Computed values

Crystal & Method & Remark & S–V pair migration energy (Ru sites) [eV] & Migration barrier of the S interstitial or interstitialcy [eV] \\
\hline
S diffusion in bulk Ru & DFT (r2SCAN) & this method missed its lab check & 1.63 & 0.90 \\